glassy InGaZnO₄, O atom (neighbours Zn at 1.95 Å (which has 5 O), In at 2.07 Å (5 O), In at 2.08 Å (6 O)), defect-free quenched configuration #7, spectral broadening 1 eV, measured ZnO peak used as the energy calibration standard by r2SCAN with a full core hole (remark: not checked against measurements; a learned potential made the glass) → maximum cross-section σ_max of the 1st of 5 O K-edge absorption peaks 0.74 Mb, O K-edge absorption cross section at the 2nd of 5 peaks 0.73 Mb, O K-edge NEXAFS cross section at the 3rd of 5 maxima 0.75 Mb, cross section at the 4th of 5 maxima in the O K-edge XANES 0.59 Mb, cross section at the 5th of 5 maxima in the O K-edge XANES 0.36 Mb